Computed values

compound  case  functional  remark  result
bcc Mo(110) / 7 atomic planes of N-terminated WC-type TaN(0001) / bcc Mo(110) junction  listed from the bottom up, matched at 15:14:15 surface cells, strained by up to 0.9%, close-packed rows parallel  r²SCAN + Landauer transport  this method missed its lab check on sharp joins of pure metals; an idealized interface  area-specific resistance 22.7 fΩ m²; average electron reflection coefficient 96.3 %; Landauer conductance per unit area 0.04235 ×10¹⁵ S/m²
the (31-41) twin boundary in hcp Zr  -  LAK + Landauer transport  the same calculation in r2SCAN missed its lab check; a lower structure may exist; may depend on the cell's size  area-specific resistance 3.17 fΩ m²; average electron reflection coefficient 60.0 %; Landauer conductance per unit area 0.1889 ×10¹⁵ S/m²
Σ31 (7-32)[11-2] symmetric tilt grain boundary in fcc Ir  -  PBEsol + Landauer transport  the same calculation in r2SCAN missed its lab check  area-specific resistance 0.491 fΩ m²; average electron reflection coefficient 50.1 %; Landauer conductance per unit area 1.021 ×10¹⁵ S/m²
(104) symmetric tilt boundary with tilt axis [010] in C11b MoSi<sub>2</sub>  -  PBEsol + Landauer transport  the same calculation in r2SCAN missed its lab check on pure metals' clean boundaries; sensitive to the cell, as the crystal has few channels  area-specific resistance 11.8 fΩ m²; average electron reflection coefficient 64.7 %; Landauer conductance per unit area 0.05500 ×10¹⁵ S/m²
(321) twin boundary in θ-CuAl2  -  r²SCAN + Landauer transport  this method missed its lab check on pure metals' clean boundaries; may include another fault beside the boundary  area-specific resistance 1.16 fΩ m²; average electron reflection coefficient 52.0 %; Landauer conductance per unit area 0.4482 ×10¹⁵ S/m²
Σ11 (332)[1-10] symmetric tilt grain boundary in CsCl-type RuAl  -  LAK + Landauer transport  the same calculation in r2SCAN missed its lab check on pure metals' clean boundaries  area-specific resistance 1.40 fΩ m²; average electron reflection coefficient 66.0 %; Landauer conductance per unit area 0.4705 ×10¹⁵ S/m²
Σ67 (776)[1-10] symmetric tilt grain boundary in bcc Mo  -  LAK + Landauer transport  the same calculation in r2SCAN missed its lab check  area-specific resistance 0.823 fΩ m²; average electron reflection coefficient 48.9 %; Landauer conductance per unit area 0.5944 ×10¹⁵ S/m²
the Σ97 (940)[001] symmetric tilt grain boundary in fcc Cu  -  r²SCAN + Landauer transport  this method missed its lab check  area-specific resistance 0.149 fΩ m²; average electron reflection coefficient 14.7 %; Landauer conductance per unit area 0.9853 ×10¹⁵ S/m²
Σ21 (541)[-111] symmetric tilt grain boundary in fcc Rh  -  PBEsol + Landauer transport  the same calculation in r2SCAN missed its lab check; a lower structure may exist  area-specific resistance 0.314 fΩ m²; average electron reflection coefficient 42.0 %; Landauer conductance per unit area 1.335 ×10¹⁵ S/m²
junction of two C11b-phase WSi<sub>2</sub>(110) electrodes with interfacial O at an areal density of 2.8 atoms nm⁻²  listed from the bottom up, close-packed rows parallel  PBEsol+SOC + Landauer transport  the same calculation in r2SCAN missed its lab check on sharp joins of pure metals; an idealized interface; sensitive to the cell, as the crystal has few channels; a lower structure may exist  area-specific resistance 11.0 fΩ m²; average electron reflection coefficient 59.4 %; Landauer conductance per unit area 0.05394 ×10¹⁵ S/m²
the bcc Nb(110) / bcc Mo(110) junction  listed from the bottom up, strained by up to 2.4%, close-packed rows parallel  r²SCAN + Landauer transport  this method missed its lab check; an idealized interface  area-specific resistance 0.825 fΩ m²; average reflection probability R for electrons incident from the lower Nb side 64.2 %; average reflection probability R for electrons incident from the upper Mo side 42.1 %; Landauer conductance per unit area 0.6445 ×10¹⁵ S/m²
interface between bcc W(110) and C40-type TaSi<sub>2</sub>(0001)  listed from the bottom up, matched at 11:4 surface cells, strained by up to 1.9%, each crystal's close-packed rows turned from the last one's by 11°  r²SCAN + Landauer transport  this method missed its lab check on sharp joins of pure metals; an idealized interface  area-specific resistance 2.99 fΩ m²; average reflection probability R for electrons incident from the lower W side 75.3 %; mean R for electrons entering the interface from the upper TaSi<sub>2</sub> 42.6 %; Landauer conductance per unit area 0.1972 ×10¹⁵ S/m²
fcc-Rh(111)/bcc-Mo(110)/fcc-Rh(111) double interface enclosing 2 atomic planes of Mo  listed from the bottom up, matched at 6:5:6 surface cells, strained by up to 3%, each crystal's close-packed rows turned from the last one's by 19° then 19°, the two leads twinned  r²SCAN + Landauer transport  this method missed its lab check on sharp joins of pure metals; an idealized interface; it has moments that may be an artifact  area-specific resistance 1.09 fΩ m²; average electron reflection coefficient 70.9 %; Landauer conductance per unit area 0.6528 ×10¹⁵ S/m²
antiphase boundary on (0 1 1) with displacement vector 1/2[1 0 0] in fluorite PtAl2  -  LAK + Landauer transport  the same calculation in r2SCAN missed its lab check on pure metals' clean boundaries  area-specific resistance 0.890 fΩ m²; average electron reflection coefficient 44.5 %; Landauer conductance per unit area 0.4997 ×10¹⁵ S/m²
the L12 Al3Sc(111) / 4 atomic planes of W2N (fcc metal with ordered N in half of its octahedral holes)(001) / L12 Al3Sc(111) junction  listed from the bottom up, matched at 3:5:3 surface cells, strained by up to 3.1%, close-packed rows parallel, the two leads twinned  PBEsol + Landauer transport  the same calculation in r2SCAN missed its lab check on sharp joins of pure metals; an idealized interface  area-specific resistance 4.52 fΩ m²; average electron reflection coefficient 71.1 %; Landauer conductance per unit area 0.1572 ×10¹⁵ S/m²
MoP (31-42) twin boundary (WC type)  -  PBEsol + Landauer transport  the same calculation in r2SCAN missed its lab check on pure metals' clean boundaries  area-specific resistance 2.02 fΩ m²; average electron reflection coefficient 57.2 %; Landauer conductance per unit area 0.2831 ×10¹⁵ S/m²
D023 Al3Zr(114) / 2.6 O atoms per nm² / D023 Al3Zr(114) junction  listed from the bottom up, close-packed rows parallel, the two leads aligned  LAK + Landauer transport  the same calculation in r2SCAN missed its lab check on sharp joins of pure metals; an idealized interface  area-specific resistance 1.37 fΩ m²; average electron reflection coefficient 34.3 %; Landauer conductance per unit area 0.2499 ×10¹⁵ S/m²
Σ3 (110) twist grain boundary in bcc Ta  -  r²SCAN + Landauer transport  this method missed its lab check  area-specific resistance 0.514 fΩ m²; average electron reflection coefficient 46.8 %; Landauer conductance per unit area 0.9107 ×10¹⁵ S/m²
Σ25 (710)[001] symmetric tilt grain boundary in fcc Al  -  PBEsol + Landauer transport  the same calculation in r2SCAN missed its lab check  area-specific resistance 0.255 fΩ m²; average electron reflection coefficient 28.2 %; Landauer conductance per unit area 1.104 ×10¹⁵ S/m²
Σ13 (320)[001] symmetric tilt grain boundary in fluorite NiSi2  -  PBEsol + Landauer transport  the same calculation in r2SCAN missed its lab check on pure metals' clean boundaries  area-specific resistance 3.14 fΩ m²; average electron reflection coefficient 64.3 %; Landauer conductance per unit area 0.2050 ×10¹⁵ S/m²
Σ33 (441)[1-10] symmetric tilt grain boundary in rock-salt TiN  -  r²SCAN + Landauer transport  this method missed its lab check on pure metals' clean boundaries; may not be converged  area-specific resistance 0.719 fΩ m²; average electron reflection coefficient 47.9 %; Landauer conductance per unit area 0.6657 ×10¹⁵ S/m²
Si-terminated fluorite CoSi<sub>2</sub>(111)/O/Si-terminated fluorite CoSi<sub>2</sub>(111) junction with 3.3 O atoms/nm²  listed from the bottom up, close-packed rows parallel, the two leads aligned  LAK + Landauer transport  the same calculation in r2SCAN missed its lab check on sharp joins of pure metals; an idealized interface; may not be converged; a lower structure may exist  area-specific resistance 1.67 fΩ m²; average electron reflection coefficient 57.8 %; Landauer conductance per unit area 0.3466 ×10¹⁵ S/m²
the C11b WSi2(110) / one sheet of graphene / C11b WSi2(110) junction  listed from the bottom up, matched at 4:13:4 surface cells, strained by up to 1.2%, each crystal's close-packed rows turned from the last one's by 16° then 16°, taking the sheet's zigzag rows  PBEsol + Landauer transport  the same calculation in r2SCAN missed its lab check on sharp joins of pure metals; an idealized interface; sensitive to the cell, as the crystal has few channels; a lower structure may exist  area-specific resistance 24.8 fΩ m²; average electron reflection coefficient 77.7 %; Landauer conductance per unit area 0.03128 ×10¹⁵ S/m²
bcc Mo(110)/hcp Ti(0001) (2 ML)/bcc Mo(110) junction  listed from the bottom up, matched at 15:14:15 surface cells, strained by up to 0.9%, close-packed rows parallel  LAK + Landauer transport  the same calculation in r2SCAN missed its lab check on sharp joins of pure metals; an idealized interface; a layer is distorted or partly rebuilt  area-specific resistance 1.74 fΩ m²; average electron reflection coefficient 65.7 %; Landauer conductance per unit area 0.3772 ×10¹⁵ S/m²